DFT results

[r2SCAN + SOC] beta-Sb₂O₃, mobile electrons: largest ratio of power factor to scattering time at 300 K = 6.1 ×10¹⁰ W/(m K² s), largest ratio of power factor to scattering time at 600 K = 16 ×10¹⁰ W/(m K² s), largest ratio of power factor to scattering time at 900 K = 29 ×10¹⁰ W/(m K² s)
[r2SCAN + SOC] orthorhombic Lu₂ZrO₅ (space group Cmcm, #63), mobile electrons: absolute Seebeck coefficient S(T = 600 K) at doping level N = 1e+18 cm⁻³ = -498 μV K⁻¹, absolute Seebeck coefficient S(T = 600 K) at doping level N = 1e+19 cm⁻³ = -303 μV K⁻¹, absolute Seebeck coefficient S(T = 600 K) at doping level N = 1e+20 cm⁻³ = -133 μV K⁻¹, absolute Seebeck coefficient S(T = 600 K) at doping level N = 1e+21 cm⁻³ = -80 μV K⁻¹
[r2SCAN meta-GGA] orthorhombic LaAs₃O₉ (space group C222₁, #20) (remark: has imaginary modes): maximum imaginary frequency in the phonon spectrum (given as negative) = -26 cm^-1, frequency of the highest phonon mode = 1034 cm^-1, highest LO phonon frequency at Γ = 1027 cm^-1
[r2SCAN + SOC] tetragonal AgBiCr₄O₁₄ (space group I4, #79), mobile electrons (remark: The electrons are so heavy that they may hop rather than move in bands, which the calculation assumes): largest ratio of power factor to scattering time at 300 K = 4.5 ×10¹⁰ W/(m K² s), largest ratio of power factor to scattering time at 600 K = 5.5 ×10¹⁰ W/(m K² s), largest ratio of power factor to scattering time at 900 K = 6.0 ×10¹⁰ W/(m K² s)